Q: What does PBEsol on HSE06 geometries give for the model's only Si atom bonded to three O and one H in the amorphous SiO2 in a stack of SiO2/Si(111) stack (structure 2) (remark: atoms' shifts narrowly missed their lab check; one small model of the interface; the frozen core made Si's shifts 12% too large in test molecules; includes this model's interface dipole)?
A: The initial-state Si 2p binding-energy shift (relative to the mean line inside the Si) is 0.77 eV.